Calculations on vanadium(IV) sulfide (VS₂) [Imma] with AM05 yield a density of electronic states g(E) within roughly 0.2 eV on either side of the Fermi level of 0.429 states/eV per atom, a spin polarisation near the Fermi level of 58.24 % and a largest local spin magnetic moment μ_spin of 0.978 μB. Calculations on La₂Pd₂Bi [P4/mbm] with PBEsol yield a density of electronic states g(E) within roughly 0.2 eV on either side of the Fermi level of 0.673 states/eV per atom. With PBE, we obtain for ordered PtGe₀.₅Si₀.₅ [Pmn2₁] a density of electronic states g(E) within roughly 0.2 eV on either side of the Fermi level of 0.248 states/eV per atom. Calculations on SnGe7 [Pmm2] with r2SCAN (remark: doubtful) yield a density of electronic states g(E) within roughly 0.2 eV on either side of the Fermi level of 0.012 states/eV per atom. With r2SCAN, we obtain for YFe₂Si₂ [I4/mmm] a density of electronic states g(E) within roughly 0.2 eV on either side of the Fermi level of 0.819 states/eV per atom. With PBEsol, we obtain for PdNi₂ [P3̄m1] a density of electronic states g(E) within roughly 0.2 eV on either side of the Fermi level of 1.669 states/eV per atom, a mean Fermi velocity ⟨vF⟩ of 2.570 10⁵ m/s, a spin polarisation near the Fermi level of -76.88 %, a modulus of rigidity (Hill average) of 88.30 GPa, an E_Hill of 232.6 GPa and a c11 of 346.3 GPa. Calculations on a freestanding sheet of Ta₂PdS₆ with r2SCAN yield a density of electronic states g(E) within roughly 0.2 eV on either side of the Fermi level of 0.138 states/eV per atom. With LDA, we obtain for MoReS₄ [P6̄m2] a density of electronic states g(E) within roughly 0.2 eV on either side of the Fermi level of 0.521 states/eV per atom. Calculations on NbCd [Pmma] (-0.5% biaxial strain in the (001) plane) with r2SCAN yield a density of electronic states g(E) within roughly 0.2 eV on either side of the Fermi level of 0.713 states/eV per atom, a mean Fermi velocity ⟨vF⟩ of 4.145 10⁵ m/s, an E_strain of 0.970 meV atom⁻¹ and a mean biaxial stress (tension positive) of -1.294 GPa. With rev-vdW-DF2, we obtain for MoSnTe₄ [P6̄m2] (on the lattice of MoVTe4) a density of electronic states g(E) within roughly 0.2 eV on either side of the Fermi level of 0.425 states/eV per atom. Calculations on TiPd₂Zn [P4/mmm] (+2% biaxial strain in the (001) plane) with RPBE yield a density of electronic states g(E) within roughly 0.2 eV on either side of the Fermi level of 0.929 states/eV per atom, a mean Fermi velocity ⟨vF⟩ of 2.806 10⁵ m/s, an E_strain of 7.854 meV atom⁻¹ and a mean biaxial stress (tension positive) of 4.015 GPa. With LDA, we obtain for WMo6 [Fmmm] a density of electronic states g(E) within roughly 0.2 eV on either side of the Fermi level of 0.574 states/eV per atom. Calculations on SrZnSi3 [I4mm] with PBE yield a density of electronic states g(E) within roughly 0.2 eV on either side of the Fermi level of 0.313 states/eV per atom, a modulus of rigidity (Hill average) of 32.28 GPa, an E_Hill of 83.24 GPa, a c11 of 97.53 GPa, a c12 of 57.19 GPa and a c13 of 39.19 GPa. With GFN1-xTB (tight binding), we obtain for ordered Si₀.₅Ge₀.₅ [P6₃/mmc] a density of electronic states g(E) within roughly 0.2 eV on either side of the Fermi level of 0.501 states/eV per atom, a mean Fermi velocity ⟨vF⟩ of 6.367 10⁵ m/s and a relative energy E_rel (reference: P3m1 structure) of 361.3 meV atom⁻¹. Calculations on B11 TiCu with PBE yield a density of electronic states g(E) within roughly 0.2 eV on either side of the Fermi level of 0.619 states/eV per atom and a mean Fermi velocity ⟨vF⟩ of 3.670 10⁵ m/s. Calculations on BaAl₂ [P4/nmm] with PBEsol yield a density of electronic states g(E) within roughly 0.2 eV on either side of the Fermi level of 0.287 states/eV per atom. With PBE, we obtain for Pt₂Ge [P6₃/mmc] a density of electronic states g(E) within roughly 0.2 eV on either side of the Fermi level of 0.562 states/eV per atom. Calculations on KLaBi [I4/mmm] (+2.25% shear strain between [001] and [100]) with PBE+D4 yield a density of electronic states g(E) within roughly 0.2 eV on either side of the Fermi level of 0.668 states/eV per atom. With LDA, we obtain for NbPtS₄ [P2/m] (at 2 GPa) a density of electronic states g(E) within roughly 0.2 eV on either side of the Fermi level of 0.623 states/eV per atom. With r2SCAN, we obtain for RhIrAl₂ [P4/mmm] a density of electronic states g(E) within roughly 0.2 eV on either side of the Fermi level of 0.255 states/eV per atom and a mean Fermi velocity ⟨vF⟩ of 4.640 10⁵ m/s. With PBEsol, we obtain for Co₂ZrSi₆ [P3̄m1] (+2% biaxial strain in the (11-20) plane) a density of electronic states g(E) within roughly 0.2 eV on either side of the Fermi level of 0.300 states/eV per atom, an E_strain of 9.291 meV atom⁻¹ and a mean biaxial stress (tension positive) of 5.010 GPa. With PBE, we obtain for Pt₃PdGeSi₃ [Pm] (-2.4% uniaxial strain along [010]) a density of electronic states g(E) within roughly 0.2 eV on either side of the Fermi level of 0.246 states/eV per atom. Calculations on ZrNbCN [R3m] (+2% biaxial strain in the (0001) plane, other dimensions held) with PBE yield a density of electronic states g(E) within roughly 0.2 eV on either side of the Fermi level of 0.363 states/eV per atom, a mean Fermi velocity ⟨vF⟩ of 6.273 10⁵ m/s, an E_strain of 17.85 meV atom⁻¹ and a mean biaxial stress (tension positive) of 11.43 GPa. Calculations on IrCu [R-3m] with BLYP yield a density of electronic states g(E) within roughly 0.2 eV on either side of the Fermi level of 1.167 states/eV per atom and a mean Fermi velocity ⟨vF⟩ of 3.753 10⁵ m/s.